Calculated properties

reaction MoH(NH3)Cp2* → MoH(NH2)Cp2* + H* on Mo/N-terminated β-Mo2N(001) | harmonic transition-state theory on rev-vdW-DF2 (remark: this method missed its lab check on barriers) | log10 kf(200 °C) in s⁻¹ 0.0 | log10 kf(300 °C) in s⁻¹ 2.1 | log10 kf(400 °C) in s⁻¹ 3.6 | lg(k_rev/s⁻¹) at 300 °C, site-normalised, unit coverages -5.4
*SiCl2CH3 → *SiClCH3 + *Cl on NiSi2(111) (Si-terminated) | harmonic transition-state theory on RPBE//rev-vdW-DF2 | log10 kf(200 °C) in s⁻¹ 1.3 | log10 kf(300 °C) in s⁻¹ 3.2 | log10 kf(400 °C) in s⁻¹ 4.6 | lg(k_rev/s⁻¹) at 300 °C, site-normalised, unit coverages 3.8
reaction IrCp(CO)2* → Ir(cyclo[CCHCHCHCH])(CO)2* + H* on Si-terminated IrSi(011) (axes b < a < c) | harmonic transition-state theory on r2SCAN+rVV10//rev-vdW-DF2 (remark: the same calculation in rev-vdW-DF2 missed its lab check on barriers) | log10 kf(200 °C) in s⁻¹ 4.3 | log10 kf(300 °C) in s⁻¹ 6.0 | log10 kf(400 °C) in s⁻¹ 7.2 | lg(k_rev/s⁻¹) at 300 °C, site-normalised, unit coverages -0.5 | log10 of the reactive uptake coefficient per gas-surface collision at T = 300 °C 0.0
the reaction cyclo[C(O)CCHCHCHCHCHCH]* + O* → cyclo[C(O)CCCHCHCHCHCH]* + OH* on Cu(111) | harmonic transition-state theory on rev-vdW-DF2 (remark: this method missed its lab check on barriers) | 200 °C forward rate constant per site at unit coverages, log10(k/s⁻¹) 2.4 | 300 °C forward rate constant per site at unit coverages, log10(k/s⁻¹) 4.4 | 400 °C forward rate constant per site at unit coverages, log10(k/s⁻¹) 5.9 | lg(k_rev/s⁻¹) at 300 °C, site-normalised, unit coverages 3.7